DFT results

We ran PBEsol on K2Na2Ag2SbBi (Pm) and found that its mean nearest-neighbour (NN) distance of sodium for a coordination number of 15 is 3.740 Å and its mean nearest-neighbour (NN) distance of potassium for a coordination number of 15 is 3.733 Å.